First-principles data

Compound  System  Method  Remark  Result
amorphous SiO2 with 2.1 OSiMe3 and 2.1 OH per nm²  C atom (in C2HF3O2; bonded to 2 O and C, and to C of the surface) of reacted CF3COOH (turned into C3H4F3O2 (with CH3 from the slab, on Si)), coverage 0.69 per nm²  r2SCAN on r2SCAN+rVV10 geometries  one small patch, and a learned potential made the glass; the surface is metastable, as it has a lower form; other products may be lower  ground-state QTAIM charge of C 1.17 e; atoms-in-molecules (AIM) charge on C with the core vacancy present and its charge counted 0.04 e; Bader electron gain ΔN of the adsorbate in response to core ionization (overestimates the transferred charge) 0.61
hydroxylated m-HfO₂(-111) with 2.3 terminal OH, 2.3 bridging OH and 2.3 H₂O per nm²  C atom (in C6H18N3Sn; bonded to 3 H and N; one of 6 alike) of the adsorbed product of the step O-H* + Sn(NMe2)4 → O-Sn(NMe2)3* + HNMe2, adsorption density 0.76 nm⁻²  r2SCAN on r2SCAN+rVV10 geometries  the product may have lower forms  ground-state QTAIM charge of C 0.43 e; atoms-in-molecules (AIM) charge on C with the core vacancy present and its charge counted -0.76 e; Bader electron gain ΔN of the adsorbate in response to core ionization (overestimates the transferred charge) 0.13; initial-state ΔBE(C 1s) range across like atoms (max − min) 0.29 eV
bare β-Si3N4(10-10)  C atom (in a molecule with no bond to the surface; bonded to 3 H and Ga; C-Ga 1.92 Å) of intact adsorbed GaMe3, coverage 0.76 per nm²  r2SCAN on r2SCAN+rVV10 geometries  partly dissociated, with a bond stretched by over 18%; at best metastable, as a reacted form is lower  ground-state QTAIM charge of C -0.42 e
Si(100)-(2×1), with one F on each dimer atom  C atom (in CO2; bonded to 2 O, and to Si of the surface) of reacted CO2 (inserted into a surface Si-Si bond), coverage 0.85 per nm²  r2SCAN on r2SCAN+rVV10 geometries  other products may be lower  ground-state QTAIM charge of C 1.00 e
bare GaN(10-10)  C atom (bonded to 3 C) of intact adsorbed Pt(MeCp)Me3, coverage 1.01 per nm²  r2SCAN on r2SCAN+rVV10 geometries  partly dissociated, with a bond stretched by over 18%; at best metastable, as a reacted form is lower  ground-state QTAIM charge of C -0.09 e; atoms-in-molecules (AIM) charge on C with the core vacancy present and its charge counted -1.21 e; Bader electron gain ΔN of the adsorbate in response to core ionization (overestimates the transferred charge) 0.27
bare TiN(100)  C atom (bonded to H and C, and to Ti of the surface; one of 2 alike) of intact adsorbed C2H2, coverage 0.86 per nm²  r2SCAN on r2SCAN+rVV10 geometries  -  ground-state QTAIM charge of C -0.51 e; atoms-in-molecules (AIM) charge on C with the core vacancy present and its charge counted -1.30 e; Bader electron gain ΔN of the adsorbate in response to core ionization (overestimates the transferred charge) 0.78
4H-SiC  pair made of a carbon antisite on the silicon site and a scandium-for-silicon substitution, 4H polytype, charge -1, on the Si site with 4 C at 1.88 to 1.89 Å, atom: C with 3 Si at 1.82 to 1.83 Å and 1 Sc at 2.12 Å, 2.1 Å from the defect  DFT (r2SCAN)  -  C Bader charge q (ground state) -2.65 e; change in C Bader charge relative to the perfect crystal 0.08 e
bare, unpassivated (110) GaAs  C atom (bonded to 3 H and C; one of 2 alike) of intact adsorbed AlMe2(OiPr), adsorption density 0.74 nm⁻²  r2SCAN on r2SCAN+rVV10 geometries  -  ground-state QTAIM charge of C 0.18 e; atoms-in-molecules (AIM) charge on C with the core vacancy present and its charge counted -1.10 e; Bader electron gain ΔN of the adsorbate in response to core ionization (overestimates the transferred charge) 0.13; initial-state ΔBE(C 1s) range across like atoms (max − min) 0.21 eV
bare Si₀.₅Ge₀.₅(100) slab with surface dimers buckled in a p(2 × 2) pattern  C atom (bonded to H, 2 C and Hf; one of 5 alike) of intact adsorbed HfCp(NMe2)3, adsorption density 0.82 nm⁻²  r2SCAN on r2SCAN+rVV10 geometries  one random arrangement of the alloy; partly dissociated, with a bond stretched by over 18%; at best metastable, as a reacted form is lower  ground-state QTAIM charge of C -0.18 e; atoms-in-molecules (AIM) charge on C with the core vacancy present and its charge counted -1.29 e; Bader electron gain ΔN of the adsorbate in response to core ionization (overestimates the transferred charge) 0.20; initial-state ΔBE(C 1s) range across like atoms (max − min) 0.14 eV
bare Ir(111)  C atom (in C2CoNO3; bonded to O and Co, and to Ir of the surface) of reacted Co(CO)3(NO) (split into C2CoNO3 (on Ir) and CO (on Ir)), coverage 0.98 per nm²  r2SCAN on r2SCAN+rVV10 geometries  other products may be lower  ground-state QTAIM charge of C 0.87 e; atoms-in-molecules (AIM) charge on C with the core vacancy present and its charge counted 0.18 e; Bader electron gain ΔN of the adsorbate in response to core ionization (overestimates the transferred charge) 1.03
clean (10-10) surface of wurtzite ZnO  C atom (in C4H12NSi; bonded to 2 H, N and C; one of 2 alike) of the adsorbed product of the step SiH2(NEt2)2 → SiH2(NEt2)* + NEt2*, adsorption density 0.75 nm⁻²  r2SCAN on r2SCAN+rVV10 geometries  the product may have lower forms  ground-state QTAIM charge of C 0.43 e; atoms-in-molecules (AIM) charge on C with the core vacancy present and its charge counted -0.75 e; Bader electron gain ΔN of the adsorbate in response to core ionization (overestimates the transferred charge) 0.15
hydroxylated monoclinic ZrO2(-111), with 4.5 bridging OH per nm²  C atom (bonded to H, C and N; one of 2 alike) of intact adsorbed 1,3-dimethylimidazol-2-ylidene, coverage 0.75 per nm²  r2SCAN on r2SCAN+rVV10 geometries  a bond of the surface opens  ground-state QTAIM charge of C 0.56 e; atoms-in-molecules (AIM) charge on C with the core vacancy present and its charge counted -0.79 e; Bader electron gain ΔN of the adsorbate in response to core ionization (overestimates the transferred charge) 0.13
distorted form of the adsorbate-free c-TaN(100) surface  C atom (bonded to 3 H and N; one of 6 alike) of intact adsorbed SiH(NMe2)3, adsorption density 0.65 nm⁻²  r2SCAN on r2SCAN+rVV10 geometries  the thin slab distorts; the surface is metastable, as it has a lower form; the hole is probably overscreened in this small cell; a charge-transfer final state, so the main line may lie higher  atoms-in-molecules (AIM) charge on C with the core vacancy present and its charge counted -0.78 e; Bader electron gain ΔN of the adsorbate in response to core ionization (overestimates the transferred charge) 0.68
(2×2)-O/Ru(0001) (0.25 ML, hcp hollow)  C atom (in C12H9Co2O6; bonded to O and Co, and to O and Ru of the surface) of reacted dicobalt hexacarbonyl tert-butylacetylene (split into C12H9Co2O6 (on O and Ru) and H (on Ru)), adsorption density 0.57 nm⁻²  r2SCAN on r2SCAN+rVV10 geometries  other products may be lower  ground-state QTAIM charge of C 1.38 e; atoms-in-molecules (AIM) charge on C with the core vacancy present and its charge counted 0.35 e; Bader electron gain ΔN of the adsorbate in response to core ionization (overestimates the transferred charge) 1.40